Compound; Case; Functional; Remark; Result
bare monoclinic HfO2(-111); ordered monolayer of the thiol C12H26S (R-SH → RS* + H*, R = dodecyl, H* on a surface anion); BEEF-vdW on rev-vdW-DF2 geometries; "this kind of calculation missed its lab check; at one density or more, protons moved, so the layer isn't quite the equation's product"; packing density with the lower energy per molecule (2.29 vs. 4.58) 2.29 molecules/nm²
bare (111)-oriented copper surface; ordered monolayer of the thiol C11H24OS (R-SH → RS* + ½ H2, R = 11-hydroxyundecyl); r²SCAN+rVV10 on rev-vdW-DF2 geometries; "this kind of calculation missed its lab check; without the metal adatoms that real thiolates bind"; optimal packing density among 3.64, 4.55 and 5.21 (lowest energy per molecule) 3.64 molecules/nm²